Fe6Si (space group R-3m), (0001) surface, ending in half a plane of Si over Fe by DFT (r2SCAN) -> γ_surf 2.36 J m-2